Computed values

We ran r²SCAN on Y3InN4 (space group Pm-3m) and found that its atomic volume is 14.2 Å^3/atom.